Computed values

compound  space group  method  remark  result
Al1 Bi1 Te1  Pnma  r²SCAN  doubtful: it includes the strain energy of another functional's geometry  E_f -0.3 eV atom⁻¹
Ag2TiN2  P-3m1  PBEsol  -  atomic volume 12 Å³/atom